Computed values

## Al$_4$RuRh$_2$ in R3m, no. 160, +1% biaxial strain in the (0001) plane
r²SCAN results
strain normal to the (0001) plane: -0.455 %

## MnP-type molybdenum monoarsenide, +2% biaxial strain in the (001) plane, other dimensions held
HSE06 results
density of states within about 0.2 eV of the Fermi level: 0.383 states/eV per atom
energy relative to the unstrained cell: 15.41 meV/atom
mean in-plane stress, positive in tension: 7.248 GPa

## Bi$_3$Au$_2$ in P6$_3$/mmc, no. 194
PBEsol results
density of states within about 0.2 eV of the Fermi level: 0.450 states/eV per atom
shear modulus (Hill average): 8.05 GPa
Young's modulus (Hill average): 23.38 GPa
elastic constant C11: 91.72 GPa
elastic constant C12: 82.41 GPa
elastic constant C13: 67.79 GPa

## alpha-carbon monoxide
BEEF-vdW results
volume: 22.7 Å³ per atom

## CoIr in Pm-3m, no. 221, on the lattice of IrAl
revTPSS results
density of states within about 0.2 eV of the Fermi level: 1.346 states/eV per atom
mean Fermi velocity: 3.498 10⁵ m/s
spin polarisation near the Fermi level: -27.08 %
largest spin moment on one atom: 2.117 μB

## Al$_3$InBP$_5$ in Cm, no. 8
PBEsol results
volume: 19.2 Å³ per atom

## Ti2FeIr2CuGa2 in P-4m2, P-4m2 order with 67% unlike pairs
PET-OMat-S (machine-learned potential) results
energy relative to the P-4m2 order with 100% unlike pairs: 35.05 meV/atom

## HfPb$_2$O$_4$ in I4/mmm, no. 139
HSE06 results
formation energy: -2.09 eV per atom